Simulation summary

Calculations on a Cl atom (bonded to Si; one of 2 alike) of intact adsorbed Si(nPr)Cl3 on 0.25 ML O(hcp)/Ru(0001)-(2×2) (coverage = 0.99/nm2) with r²SCAN on r²SCAN+rVV10 geometries (remark: at best metastable, as a reacted form is lower) yield a net Bader charge of the chlorine atom in the ground state of -0.74 e and an initial-state Cl 2p3/2 CLS range over like atoms (max − min) of 0.06 eV.